First-principles data

With r2SCAN+rVV10, we obtain for RbYGeSe3 (P2_1/m, no. 11) an electron effective mass along b of 0.15 m0, an electron m* at 4° relative to the a axis of 1.6 m0 and an effective mass of electrons at an angle of 4° to the normal of the ab plane of 21 m0. With r2SCAN+rVV10, we obtain for magnesium fluoroborate (Mg(BF4)2) (C2/m, no. 12) a modulus of rigidity (G) of 24.0 GPa, an elastic modulus of 54.4 GPa, a ν of 0.13, a mass per unit volume of 2.71 g/cm^3, an incompressibility K of 18.2 GPa and a universal anisotropy index A^U of 3.9. Calculations on SrNi4Si6 (strontium nickel silicide) (I-42m, no. 121) with r²SCAN yield a ρλ product along the least favorable axis of 26.3 ×10⁻¹⁶ Ω m². With r²SCAN, we obtain for the Ba-La-In compound BaLa5In3 (P-62m, no. 189) an In 5s orbital occupancy per atom of 1.2, a centroid of the occupied In 5s PDOS (E_F = 0) of -5.10 eV, an In 5p orbital occupancy per atom of 2.4 and a centroid of the occupied In 5p PDOS (E_F = 0) of -1.12 eV. Calculations on C26H22CuN4O10 (P-1, no. 2) with r2SCAN+rVV10 yield an elastic tensor component C11 of 27.7 GPa, an elastic tensor component C12 of 8.2 GPa, an elastic tensor component C13 of 15.9 GPa, an elastic tensor component C22 of 17.5 GPa, an elastic tensor component C23 of 8.8 GPa and an elastic tensor component C33 of 26.4 GPa. With r²SCAN, we obtain for dipotassium barium hexanitrocuprate(II) (K2BaCu(NO2)6) (Fmmm, no. 69) a heat of formation of -0.84 eV atom⁻¹. With r2SCAN+rVV10 shifted to the HSE06 gap, we obtain for Ag2Bi2Al2S3Cl8 (P-62c) a direct optical absorption onset E_onset at 1 μm⁻¹ of 3.14 eV, a calculated offset of the absorption onset above the band gap of 0.32 eV, a direct optical absorption onset E_onset at 10 μm⁻¹ of 3.38 eV, a coefficient of direct absorption for 589 nm light of 0.00 per μm and a limiting efficiency of a 0.5-micrometre-thick solar cell based on the direct absorption spectrum of 3.0 %. With r²SCAN, we obtain for Li6Br5Cl (C2/m, no. 12) a Br 4p orbital occupancy per atom of 5.7, a Br 4p-band center vs. VBM (occupied states) of -1.30 eV, a Cl 3p orbital occupancy per atom of 5.8 and a Cl 3p-band center vs. VBM (occupied states) of -1.98 eV. Calculations on K2NbOF5 (I4, no. 79) with r²SCAN yield a CBM effective mass of 41.00 m0. Calculations on Cs3TlIn2Br6 (C2/m) with r2SCAN+rVV10 yield a distance to the convex hull of 77 meV/atom, a cohesive energy (E_coh) of 2.94 eV atom⁻¹, a mass per unit volume of 4.43 g/cm^3 and a formation energy E_f calculated with spin–orbit coupling (SOC) of -1.352 eV atom⁻¹. With r2SCAN+SOC, we obtain for KH2SI (Pmma) a spin-orbit-induced spin splitting in the valence band of 0.00 meV, an α (VB spin splitting) of 0.00 eV Å, a spin-orbit-induced spin splitting in the conduction band of 0.00 meV and a SOC-induced spin-splitting parameter α (conduction band) of 0.00 eV Å. Calculations on Sc5Ni4Pt (P4/mmm) with r²SCAN yield an atomic volume of 16.0 Å³ per atom. With r²SCAN, we obtain for SrHg2CdF8 (strontium mercury cadmium fluoride) (I-4m2, no. 119) a distance to the convex hull of 11 meV/atom, a cohesive energy (E_coh) of 3.38 eV atom⁻¹, a mass per unit volume of 7.24 g/cm^3 and a formation energy E_f calculated with spin–orbit coupling (SOC) of -2.467 eV atom⁻¹. With r²SCAN, we obtain for the Mo-Rh-Pt compound MoRh4Pt4 (I4/mmm, no. 139) a ρλ product along the least favorable axis of 7.89 ×10⁻¹⁶ Ω m². With r²SCAN, we obtain for the Sc-Pt-Cu compound Sc5PtCu2 (I4/mcm, no. 140) a Sc 3d PDOS at E_F (states/eV/Sc atom) of 1.27, a Pt 5d PDOS at E_F (states/eV/Pt atom) of 0.20 and a Cu 3d PDOS at E_F (states/eV/Cu atom) of 0.10. Calculations on the Sc-Ir-Zn-Ga compound Sc4IrZn2Ga (R-3m, no. 166) with r²SCAN yield an absorption cross section per unit volume of a small sphere in water from 400 to 700 nm of 15 μm²/μm³ and an absorption cross section per unit volume of a small sphere in water from 700 to 1350 nm of 6.2 μm²/μm³. With r²SCAN, we obtain for TaRu (Cmmm) a heat of formation of -0.38 eV atom⁻¹. With r²SCAN, we obtain for YAlSi (yttrium aluminum silicide) (Cmcm, no. 63) an Y 4d orbital occupancy per atom of 2.2, a centroid of the occupied Y 4d PDOS (E_F = 0) of -2.38 eV, an Al 3p orbital occupancy per atom of 2.1, a centroid of the occupied Al 3p PDOS (E_F = 0) of -3.99 eV, a Si 3p orbital occupancy per atom of 3.0 and a centroid of the occupied Si 3p PDOS (E_F = 0) of -2.98 eV. With r²SCAN, we obtain for the Sc-Ta-Rh compound Sc3TaRh4 (P4/mmm, no. 123) a Sc 3d orbital occupancy per atom of 1.8, a centroid of the occupied Sc 3d PDOS (E_F = 0) of -2.72 eV, a Ta 5d orbital occupancy per atom of 3.8, a centroid of the occupied Ta 5d PDOS (E_F = 0) of -3.43 eV, a Rh 4d orbital occupancy per atom of 8.4 and a centroid of the occupied Rh 4d PDOS (E_F = 0) of -3.14 eV. With r²SCAN, we obtain for VMn2Pd5 (Pbam) a net spin moment of 0.81 μ_B/atom. With r²SCAN, we obtain for the Fe-Rh-Pd compound FeRhPd2 (P4mm, no. 99) an ε′(633 nm) of -11 and an imaginary part of the relative permittivity at 633 nm of 25. With r²SCAN, we obtain for the Ca-Zr-Ni compound Ca2ZrNi9 (R-3m, no. 166) an atomic volume of 13.7 Å³ per atom. With r²SCAN, we obtain for recoil-free γ-ray resonance absorption by gadolinium-155 in La-Gd-Tl compound LaGdTl6 (P4/mmm, no. 123) a Gd IS (vs. SmPd3 source) of 0.61 mm/s, a nuclear quadrupole coupling constant of gadolinium of -0.77 mm/s, a principal EFG component V_zz at the Gd site of -1.74 ×10²¹ V/m² and a η_Q(Gd) of 0.00. With r²SCAN, we obtain for Ca3Ag2Si4 (C2/m) a nearest-neighbour spacing d(Si–Si) of 2.28 Å, an Ag–Si nearest-neighbor distance of 2.45 Å and a Ca–Si nearest-neighbor distance of 3.17 Å.